| crystal | space group | case | method | remark | result |
|---|---|---|---|---|---|
| (112̄0)-oriented Li₂CdSnGe₂ surface | R3m, rhombohedral | 6.7 Å film | PBEsol | - | density of states within about 0.2 eV of the Fermi energy 0.411 states/eV per atom |
| CaGeSi | R3m, rhombohedral | - | MACE-MPA-0 (machine-learned potential) | without LO-TO splitting | highest optical phonon frequency at Γ 286 cm-1 |